DFT results

LaBi7Zn16V8O48 in P1 by HSE06 → calculated band gap 4.08 eV
F₄₈NaSn₈Sr₇ in Fm-3m, cubic by r2SCAN0 → density 3.16 g/cm³, energy above competing phases 52 meV/atom
Ta3SeI7 in P63mc by r2SCAN+rVV10 → formation energy -0.62 eV per atom
CrHf₁₅O₃₂ in Cm, monoclinic by r²SCAN → volume 9.8 Å³ per atom
CdRe₂Ti₃ in P4/mmm, tetragonal by r²SCAN → volume 16.3 Å³ per atom
C₂La₂N₄O in C2/c, monoclinic by r2SCAN+rVV10 → density 5.02 g/cm³, energy above competing phases -18 meV/atom, cohesive energy 6.62 eV/atom
ZrSn4O10 in P-1, (012) surface by r²SCAN → surface energy 1.43 J/m²
BaNaSn in Pnma, orthorhombic by r2SCAN+rVV10 (remark: the magnetic order is undecided) → largest atomic moment 0.19 μB, magnetisation 0.00 T, size of the spin polarisation at Fermi level 0.00 %, lead of parallel spins over the best other order 0.0 meV per magnetic atom
As₂MnNa₂ in Ibam, orthorhombic by r²SCAN → density 3.48 g/cm³, energy above competing phases 158 meV/atom, cohesive energy 2.68 eV/atom, states at Fermi level 0.32 per eV per atom
α-La₂O₉W₂ by r2SCAN+rVV10 → elongation of the equilibrium shape 1.18, flatness of the equilibrium shape 1.148, share of the equilibrium shape on its main form of face 18 %, mean surface energy of the equilibrium shape 0.90 J/m², formation energy of a 5 nm particle -2.978 eV per atom, sphericity of the equilibrium shape 0.91
NaGa2Ge2 in Imm2 by r2SCAN+rVV10 → formation energy -0.06 eV per atom
germanium monosulfide (GeS) in R3m, rhombohedral by r2SCAN+rVV10 → formation energy -0.20 eV per atom; vs measured: GeS (orthorhombic, Pnma): formation enthalpy -69 kJ/mol
CrIn₂Te₄ in P-3m1, trigonal by r2SCAN+rVV10 → barrier to sliding 1.70 meV/Å², barrier to sliding, at the harder gap if there are two 1.70 meV/Å²
Y3CrC3 in Cmcm by r2SCAN+rVV10 → formation energy -0.44 eV per atom
GaGeO3 in P-31m by HSE06 → complexity factor of the electrons in HSE06 1, electron mass in HSE06, in the lightest direction 0.25 mₑ, electron mass in HSE06, in the heaviest direction 0.34 mₑ, assured complexity factor of the electrons in HSE06 1, assured density-of-states mass of the electrons in HSE06 0.30 mₑ, least vertical distance from the electrons' band to the next, near its edge, in HSE06, up to 5 eV 3.20 eV
SbSc₃Se₂ in C2/c, monoclinic, (131) facet by PBEsol → work function 3.54 eV
ThFe3Al2 in P6/mmm by r²SCAN → formation energy -0.20 eV per atom
C₃Hf₂Mo in P-3m1, trigonal, point defect Hᵢ by r²SCAN (remark: in a cell of 18 atoms) → binding energy of one added H atom -0.73 eV, volume that one added H atom takes up 6.0 Å³
Bi₄InS₇ in Cm, monoclinic by r2SCAN+rVV10 → shear modulus 13 GPa, Young's modulus 34 GPa
Fe₈Ni in I4/mmm, tetragonal, (100) facet by r²SCAN → surface energy 2.58 J/m²
AuGeLa in P6₃mc, hexagonal by r2SCAN+rVV10 → elongation of the equilibrium shape 1, flatness of the equilibrium shape 1.157, mean surface energy of the equilibrium shape 1.26 J/m², formation energy of a 5 nm particle -0.737 eV per atom, sphericity of the equilibrium shape 0.94
orthorhombic silicon diphosphide in Pbam, orthorhombic by G0W0@r2SCAN, before the exciton → calculated band gap by G0W0, before the exciton 2.10 eV
Bi₄S₇Sb in Cm, monoclinic by r2SCAN+rVV10 → magnetic moment 0.00 μB per atom
BaCu₃Se₃ in C2/m, monoclinic by r2SCAN+rVV10 → mean surface energy of the equilibrium shape 0.468 J/m², share of the equilibrium shape on its main form of face 31 %, flatness of the equilibrium shape 1.13, elongation of the equilibrium shape 1.09, sphericity of the equilibrium shape 0.92, formation energy of a 5 nm particle -0.684 eV per atom